Simulation summary

Crystal; Space group; Case; Theory; Result
Sn2Ni3Ag2; C2/m; -; PBE; "shortest distance from Ag to its first shell of neighbours 2.657 Å; longest distance from Ag to its first shell of neighbours 2.877 Å"
NiCoFe6; P4/mmm; -; PET-OMat-S (machine-learned potential); volume 11.5 Å³ per atom
In3GaAsBi3; Pmm2; using the In3GaAsSb3 cell parameters; PBEsol; "mean distance to the nearest neighbour 2.701 Å; mean distance from the Bi site to its 4 nearest neighbours 2.792 Å"
ScCuF2Br2; P4mm; using the CuScF2Cl2 cell parameters; PBE+D3(BJ); density of states within about 0.2 eV of the Fermi level 0.160 states/eV per atom